ordered Y3AsTe1.5S0.5 (space group C2/m) / r2SCAN+rVV10 / bare intraband plasma frequency ħω_p: 2.84 eV / minimum unscreened plasma energy over polarizations: 2.07 eV / lowest plasmon energy ħω_pl: 16.28 eV / solar absorptance of an opaque sample: 57 % / visible transmittance T_vis at a film thickness of 10 nm: 57 % / width of the hyperbolic region: 0.62 eV
ZrV2Ru3 (space group P4/mmm) / r²SCAN / bare intraband plasma frequency ħω_p: 3.96 eV / minimum unscreened plasma energy over polarizations: 3.14 eV / lowest plasmon energy ħω_pl: 11.28 eV / solar absorptance of an opaque sample: 37 % / visible transmittance T_vis at a film thickness of 10 nm: 8 % / width of the hyperbolic region: 0.00 eV
AgAl (space group R-3m) / r²SCAN / bare intraband plasma frequency ħω_p: 7.57 eV / minimum unscreened plasma energy over polarizations: 7.29 eV / lowest plasmon energy ħω_pl: 10.86 eV / plasmonic figure of merit −ε′/ε″ at 633 nm: 1.2 / solar absorptance of an opaque sample: 20 % / visible transmittance T_vis at a film thickness of 10 nm: 16 %
Y3Os8B6 (space group Fmmm) / r²SCAN / bare intraband plasma frequency ħω_p: 3.05 eV / minimum unscreened plasma energy over polarizations: 2.76 eV / lowest plasmon energy ħω_pl: 22.32 eV / plasmonic figure of merit −ε′/ε″ at 633 nm: 0.30 / solar absorptance of an opaque sample: 41 % / visible transmittance T_vis at a film thickness of 10 nm: 30 %
Pd2RuSe2 (space group Ibam) / r²SCAN / bare intraband plasma frequency ħω_p: 2.03 eV / minimum unscreened plasma energy over polarizations: 1.74 eV / lowest plasmon energy ħω_pl: 20.82 eV / solar absorptance of an opaque sample: 46 % / visible transmittance T_vis at a film thickness of 10 nm: 21 % / width of the hyperbolic region: 0.00 eV
ScZrRu (space group Cmcm) / r²SCAN / bare intraband plasma frequency ħω_p: 4.01 eV / minimum unscreened plasma energy over polarizations: 3.54 eV / lowest plasmon energy ħω_pl: 11.35 eV / solar absorptance of an opaque sample: 43 % / visible transmittance T_vis at a film thickness of 10 nm: 20 % / width of the hyperbolic region: 0.00 eV
NiAs-type aluminum arsenide / r²SCAN / bare intraband plasma frequency ħω_p: 3.66 eV / minimum unscreened plasma energy over polarizations: 3.37 eV / solar absorptance of an opaque sample: 53 % / visible transmittance T_vis at a film thickness of 10 nm: 13 % / avg. Im ε_inter for λ from 800 to 2500 nm: 2.5
Y3Cu2Ga (space group P-3m1) / r²SCAN / bare intraband plasma frequency ħω_p: 2.70 eV / minimum unscreened plasma energy over polarizations: 2.58 eV / lowest plasmon energy ħω_pl: 12.63 eV / solar absorptance of an opaque sample: 46 % / visible transmittance T_vis at a film thickness of 10 nm: 33 % / width of the hyperbolic region: 0.00 eV
BaPd4Au8 (space group I4/mmm) / r²SCAN / bare intraband plasma frequency ħω_p: 4.42 eV / minimum unscreened plasma energy over polarizations: 3.96 eV / plasmonic figure of merit −ε′/ε″ at 633 nm: 0.26 / solar absorptance of an opaque sample: 41 % / visible transmittance T_vis at a film thickness of 10 nm: 32 % / width of the hyperbolic region: 0.00 eV
Ba2Mg3AlSn4 (space group P-4m2) / r²SCAN / bare intraband plasma frequency ħω_p: 4.12 eV / minimum unscreened plasma energy over polarizations: 0.45 eV / lowest plasmon energy ħω_pl: 11.24 eV / solar absorptance of an opaque sample: 46 % / visible transmittance T_vis at a film thickness of 10 nm: 20 % / width of the hyperbolic region: 0.68 eV
YPd2Zn5 (space group Immm) / r²SCAN / bare intraband plasma frequency ħω_p: 5.57 eV / minimum unscreened plasma energy over polarizations: 4.80 eV / lowest plasmon energy ħω_pl: 11.49 eV / plasmonic figure of merit −ε′/ε″ at 633 nm: 1.7 / solar absorptance of an opaque sample: 25 % / visible transmittance T_vis at a film thickness of 10 nm: 36 %
CaPtGa4 (space group Cmcm) / r²SCAN / bare intraband plasma frequency ħω_p: 5.14 eV / minimum unscreened plasma energy over polarizations: 4.26 eV / lowest plasmon energy ħω_pl: 14.17 eV / plasmonic figure of merit −ε′/ε″ at 633 nm: 0.44 / solar absorptance of an opaque sample: 32 % / visible transmittance T_vis at a film thickness of 10 nm: 19 %
Ba2PtSb2 (space group C2/m) / r2SCAN+rVV10 / bare intraband plasma frequency ħω_p: 2.15 eV / minimum unscreened plasma energy over polarizations: 0.87 eV / lowest plasmon energy ħω_pl: 11.36 eV / solar absorptance of an opaque sample: 60 % / visible transmittance T_vis at a film thickness of 10 nm: 39 % / width of the hyperbolic region: 0.16 eV
Au4Sn2GeBi (space group I4/mmm) / r²SCAN / bare intraband plasma frequency ħω_p: 8.63 eV / minimum unscreened plasma energy over polarizations: 8.56 eV / lowest plasmon energy ħω_pl: 10.09 eV / plasmonic figure of merit −ε′/ε″ at 633 nm: 1.2 / solar absorptance of an opaque sample: 15 % / visible transmittance T_vis at a film thickness of 10 nm: 15 %
La4CuGa (space group P21/m) / r²SCAN / bare intraband plasma frequency ħω_p: 2.37 eV / minimum unscreened plasma energy over polarizations: 2.31 eV / lowest plasmon energy ħω_pl: 10.98 eV / plasmonic figure of merit −ε′/ε″ at 633 nm: 0.41 / solar absorptance of an opaque sample: 35 % / visible transmittance T_vis at a film thickness of 10 nm: 21 %
LaAuSi3 (space group I4mm) / r²SCAN / bare intraband plasma frequency ħω_p: 5.05 eV / minimum unscreened plasma energy over polarizations: 3.25 eV / lowest plasmon energy ħω_pl: 14.33 eV / solar absorptance of an opaque sample: 38 % / visible transmittance T_vis at a film thickness of 10 nm: 16 % / width of the hyperbolic region: 0.00 eV
Cs2TlF6 (space group Fm-3m) / r²SCAN / bare intraband plasma frequency ħω_p: 0.63 eV / lowest plasmon energy ħω_pl: 0.47 eV / spectral width of the transmission window above the plasmon: 0.46 eV / solar absorptance of an opaque sample: 85 % / visible transmittance T_vis at a film thickness of 10 nm: 66 % / avg. Im ε_inter for λ from 800 to 2500 nm: 1.0
Rh2AuGa (space group P4/mmm) / r²SCAN / bare intraband plasma frequency ħω_p: 5.80 eV / minimum unscreened plasma energy over polarizations: 4.56 eV / plasmonic figure of merit −ε′/ε″ at 633 nm: 0.07 / solar absorptance of an opaque sample: 36 % / visible transmittance T_vis at a film thickness of 10 nm: 22 % / width of the hyperbolic region: 0.00 eV
Sc2HfZr6 (space group C2/m) / r²SCAN / bare intraband plasma frequency ħω_p: 2.94 eV / minimum unscreened plasma energy over polarizations: 2.43 eV / lowest plasmon energy ħω_pl: 7.41 eV / plasmonic figure of merit −ε′/ε″ at 633 nm: 0.10 / solar absorptance of an opaque sample: 38 % / visible transmittance T_vis at a film thickness of 10 nm: 20 %
LaAgZn2Al (space group Imm2) / r²SCAN / bare intraband plasma frequency ħω_p: 5.00 eV / minimum unscreened plasma energy over polarizations: 4.77 eV / lowest plasmon energy ħω_pl: 11.98 eV / plasmonic figure of merit −ε′/ε″ at 633 nm: 0.31 / solar absorptance of an opaque sample: 36 % / visible transmittance T_vis at a film thickness of 10 nm: 30 %
Sc6PdZn5 (space group Cmmm) / r²SCAN / bare intraband plasma frequency ħω_p: 3.69 eV / minimum unscreened plasma energy over polarizations: 3.15 eV / lowest plasmon energy ħω_pl: 13.07 eV / plasmonic figure of merit −ε′/ε″ at 633 nm: 0.01 / solar absorptance of an opaque sample: 46 % / visible transmittance T_vis at a film thickness of 10 nm: 34 %
SrCo3B2 (space group P6/mmm) / r²SCAN / bare intraband plasma frequency ħω_p: 3.27 eV / minimum unscreened plasma energy over polarizations: 3.04 eV / lowest plasmon energy ħω_pl: 13.10 eV / solar absorptance of an opaque sample: 49 % / visible transmittance T_vis at a film thickness of 10 nm: 31 % / width of the hyperbolic region: 0.00 eV
Ti3C2N (space group Immm) / r²SCAN / bare intraband plasma frequency ħω_p: 5.38 eV / minimum unscreened plasma energy over polarizations: 5.13 eV / lowest plasmon energy ħω_pl: 12.14 eV / solar absorptance of an opaque sample: 51 % / visible transmittance T_vis at a film thickness of 10 nm: 38 % / width of the hyperbolic region: 0.00 eV
LaY4Au5 (space group P4/mmm) / r²SCAN / bare intraband plasma frequency ħω_p: 4.79 eV / minimum unscreened plasma energy over polarizations: 3.29 eV / lowest plasmon energy ħω_pl: 11.95 eV / plasmonic figure of merit −ε′/ε″ at 633 nm: 0.49 / solar absorptance of an opaque sample: 38 % / visible transmittance T_vis at a film thickness of 10 nm: 46 %
SrLa3Pd8 (space group R3m) / r²SCAN / bare intraband plasma frequency ħω_p: 3.27 eV / lowest plasmon energy ħω_pl: 9.11 eV / solar absorptance of an opaque sample: 43 % / visible transmittance T_vis at a film thickness of 10 nm: 25 % / width of the hyperbolic region: 0.00 eV / avg. Im ε_inter for λ from 800 to 2500 nm: 36
Zr6CN5 (space group C2/m) / r²SCAN / bare intraband plasma frequency ħω_p: 6.24 eV / minimum unscreened plasma energy over polarizations: 5.72 eV / lowest plasmon energy ħω_pl: 2.84 eV / spectral width of the transmission window above the plasmon: 0.00 eV / plasmonic figure of merit −ε′/ε″ at 633 nm: 6.2 / solar absorptance of an opaque sample: 19 %
LaSe2 (space group I4/mmm) / r2SCAN+rVV10 / bare intraband plasma frequency ħω_p: 4.72 eV / minimum unscreened plasma energy over polarizations: 0.14 eV / lowest plasmon energy ħω_pl: 10.48 eV / solar absorptance of an opaque sample: 54 % / visible transmittance T_vis at a film thickness of 10 nm: 76 % / width of the hyperbolic region: 1.56 eV
Rh7Sn3 (space group C2/m) / r²SCAN / bare intraband plasma frequency ħω_p: 2.81 eV / minimum unscreened plasma energy over polarizations: 2.43 eV / lowest plasmon energy ħω_pl: 17.59 eV / plasmonic figure of merit −ε′/ε″ at 633 nm: 0.19 / solar absorptance of an opaque sample: 36 % / visible transmittance T_vis at a film thickness of 10 nm: 15 %
CaPt5P2 (space group Immm) / r²SCAN / bare intraband plasma frequency ħω_p: 2.99 eV / minimum unscreened plasma energy over polarizations: 2.72 eV / lowest plasmon energy ħω_pl: 16.00 eV / solar absorptance of an opaque sample: 47 % / visible transmittance T_vis at a film thickness of 10 nm: 30 % / width of the hyperbolic region: 0.00 eV
TiNi4Zn (space group F-43m) / r²SCAN / bare intraband plasma frequency ħω_p: 3.00 eV / lowest plasmon energy ħω_pl: 12.61 eV / plasmonic figure of merit −ε′/ε″ at 633 nm: 0.17 / solar absorptance of an opaque sample: 34 % / visible transmittance T_vis at a film thickness of 10 nm: 18 % / avg. Im ε_inter for λ from 800 to 2500 nm: 65
Hf2ZrN2 (space group R-3m) / r²SCAN / bare intraband plasma frequency ħω_p: 3.49 eV / minimum unscreened plasma energy over polarizations: 3.05 eV / lowest plasmon energy ħω_pl: 9.72 eV / plasmonic figure of merit −ε′/ε″ at 633 nm: 0.24 / solar absorptance of an opaque sample: 43 % / visible transmittance T_vis at a film thickness of 10 nm: 31 %
Ca2Pt2Al3 (space group C2/m) / r²SCAN / bare intraband plasma frequency ħω_p: 4.28 eV / minimum unscreened plasma energy over polarizations: 3.06 eV / lowest plasmon energy ħω_pl: 13.85 eV / plasmonic figure of merit −ε′/ε″ at 633 nm: 0.31 / solar absorptance of an opaque sample: 43 % / visible transmittance T_vis at a film thickness of 10 nm: 35 %